* MgCu6In [P-6m2]: OFR2 volume 13.2 Å³ per atom